Simulation summary

- InGaZnO4 (space group P2/m), Pt on Ga's site, Ga and Zn ordered in rows, charge -1, atom: O with 2 Zn at 1.89 Å and 1 Ga at 1.90 Å, 2.7 Å from the defect: PBEsol ΔSCF on r2SCAN geometries (remark: such values missed their lab check) O 1s core-level shift relative to the same site in the perfect crystal -1.35 eV, O 1s core-level shift with respect to the site-averaged pristine bulk value -1.26 eV
- alpha-quartz SiO2 (space group P3221), S on O's site next to a vacancy of O, charge 0, atom: O with 2 Si at 1.61 to 1.62 Å, 3.2 Å from the defect: r2SCAN ΔSCF (remark: such values missed their lab check) E_B(O 1s) − E_B(O 1s, perfect crystal) 0.02 eV, initial-state component of the oxygen 1s XPS chemical shift, referenced to the defect-free host 0.18 eV, core-hole screening component of the oxygen 1s XPS chemical shift vs. the defect-free crystal -0.16 eV